First-principles data

Cl2O2Sr2Zn (I4/mmm) was studied in r2SCAN+rVV10, where its E_f equals -2.64 eV per atom. B6CoWZr (Pmma) was studied in r2SCAN, where its E_f equals -0.48 eV per atom. FeOS4Sr4 (R-3m) was studied in r2SCAN, where its E_f equals -2.18 eV per atom. Within r2SCAN+rVV10, AgTe2Y (P-421m) is found to have an E_f of -1.08 eV per atom. Within r2SCAN, YNi4B (Imma) is found to have an E_f of -0.45 eV per atom. Cl5Cs3Hg (I4/mcm) was studied in r2SCAN+rVV10, where its E_f equals -1.87 eV per atom. CrO4Y (I41/amd) was studied in r2SCAN+U, where its E_f equals -2.79 eV per atom. N2Ta3 (Cmcm) was studied in r2SCAN, where its E_f equals -0.85 eV per atom.